| Formula | Symmetry | Functional | Result |
|---|---|---|---|
| Na2Pb3S4 | C2/m | r2SCAN+rVV10 | distance to the next valence band 0.29 eV |
| ScY3 | Cmcm | r²SCAN | mean Bader basin volume (Y) 30.4 Å³; mean Bader basin volume (Sc) 32.9 Å³ |
| ordered W0.25Mo0.75 | Cmmm | r²SCAN | interband ε2 (3 eV) 24; interband ε2 (5 eV) 25 |
| HfTi3In2C2 | P3m1 | r²SCAN | resistivity times mean free path along worst axis 84.7 ×10⁻¹⁶ Ω m² |
| In3Mg6Sr2 | P-62m | r²SCAN | mean Bader charge (Sr) 1.36 e; mean Bader charge (Mg) 0.90 e; mean Bader charge (In) -2.70 e |
| Br5Li2Pd | Cmcm | r2SCAN+rVV10 | mean Bader basin volume (Li) 3.9 Å³; mean Bader basin volume (Pd) 15.2 Å³; mean Bader basin volume (Br) 35.7 Å³ |
| Hf2P2Te4Zr3 | R-3m | HSE | calculated band gap 0.00 eV |
| C8H15AlN4O8P2 | P-1 | HSE | calculated band gap 5.77 eV |